Simulation summary

According to r²SCAN+rVV10, As4 Th3 (space group I-43d, No. 220) (for T = 600 K) has a force from third-order IFCs as % of that from second-order IFCs at classical thermal displacements of 20, a Γ_4ph as a percentage of Γ_total for heat-carrying phonons of 7 and a percentage contribution of tunneling to thermal conductivity of 8.
According to r2SCAN, H1 Na2 O4 P1 (space group P21/c, No. 14) (for T = 300 K) has a force from third-order IFCs as % of that from second-order IFCs at classical thermal displacements of 15, a Γ_4ph as a percentage of Γ_total for heat-carrying phonons of 25 and a percentage contribution of tunneling to thermal conductivity of 39.
According to r2SCAN, LaCr4Se8 (space group R-3m) (at 300 K) has a force from third-order IFCs as % of that from second-order IFCs at classical thermal displacements of 19, a Γ_4ph as a percentage of Γ_total for heat-carrying phonons of 6 and a percentage contribution of tunneling to thermal conductivity of 4.
According to r²SCAN+U+rVV10, CdI2-type CoO2 (for T = 600 K) has a force from third-order IFCs as % of that from second-order IFCs at classical thermal displacements of 17, a Γ_4ph as a percentage of Γ_total for heat-carrying phonons of 10 and a percentage contribution of tunneling to thermal conductivity of 0.00.
According to r2SCAN, Gd2MoO6 (space group I41/acd) (at 600 K) has a force from third-order IFCs as % of that from second-order IFCs at classical thermal displacements of 20, a Γ_4ph as a percentage of Γ_total for heat-carrying phonons of 15 and a percentage contribution of tunneling to thermal conductivity of 38.
At the r²SCAN+rVV10 level, orthorhombic SiSe2 (for T = 600 K) shows a force from third-order IFCs as % of that from second-order IFCs at classical thermal displacements of 22, a Γ_4ph as a percentage of Γ_total for heat-carrying phonons of 30 and a percentage contribution of tunneling to thermal conductivity of 6.
At the r²SCAN+rVV10 level, Hg2GeSiAs4 (space group I-4) (at 300 K) shows a force from third-order IFCs as % of that from second-order IFCs at classical thermal displacements of 19, a Γ_4ph as a percentage of Γ_total for heat-carrying phonons of 35 and a percentage contribution of tunneling to thermal conductivity of 7.
At the r2SCAN level, Ba1 Ge1 Ir1 O6 (space group P312, No. 149) (for T = 600 K) shows a force from third-order IFCs as % of that from second-order IFCs at classical thermal displacements of 20, a Γ_4ph as a percentage of Γ_total for heat-carrying phonons of 11 and a percentage contribution of tunneling to thermal conductivity of 10.
At the r²SCAN+rVV10 level, Hf2 S1 Se3 (space group Pmn21, No. 31) (for T = 600 K) shows a force from third-order IFCs as % of that from second-order IFCs at classical thermal displacements of 24, a Γ_4ph as a percentage of Γ_total for heat-carrying phonons of 13 and a percentage contribution of tunneling to thermal conductivity of 4.
At the r2SCAN level, Ho1 K1 O12 P4 (space group C2/c, No. 15) (for T = 300 K) shows a force from third-order IFCs as % of that from second-order IFCs at classical thermal displacements of 13, a Γ_4ph as a percentage of Γ_total for heat-carrying phonons of 16 and a percentage contribution of tunneling to thermal conductivity of 31.
According to r2SCAN, Ca3 Na2 O10 Si3 (space group C2/c, No. 15) (for T = 600 K) has a force from third-order IFCs as % of that from second-order IFCs at classical thermal displacements of 20, a Γ_4ph as a percentage of Γ_total for heat-carrying phonons of 13 and a percentage contribution of tunneling to thermal conductivity of 33.
At the r²SCAN+U level, wurtzite CoO (space group P63mc) (at 300 K) shows a force from third-order IFCs as % of that from second-order IFCs at classical thermal displacements of 21, a Γ_4ph as a percentage of Γ_total for heat-carrying phonons of 17 and a percentage contribution of tunneling to thermal conductivity of 0.00.